DFT results

Crystal  Case  Functional  Remark  Total energy referenced to the polar state [meV per 5-atom cell]
an α-In2Se3-type monolayer of In2S3  at +4% biaxial strain, in a form that is polar, but stacked as AbBaC, on the polar form's lattice  DFT (PBEsol)  not checked against measurements  3.48
1L α-In2Se3  in a form with sixfold metals and the middle anion moved towards a lower metal, on its own relaxed lattice  DFT-LDA  not checked against measurements  -41.00